Simulation summary

C2SiTi in P3m1, B_{Si} defect, sublattice concentration 1/9 / AM05 (remark: doubtful) / net magnetic moment of the simulation cell (spin only): 0.000 μB / largest atomic spin magnetic moment: 0.000 μB